DFT results

Within r²SCAN, Pt2Ge2TeS (space group P21, No. 4) (P = 10 GPa) is found to have a computed band gap of 0.55 eV.

TiV3 (space group Cmcm) was studied in HSE06, where its computed band gap equals 0.00 eV.

Cu2Si (space group R-3m, No. 166) was studied in WC, where its computed band gap equals 0.00 eV.

Within HSE12s, InPtRhTi (space group I-4m2, No. 119) is found to have a computed band gap of 0.00 eV.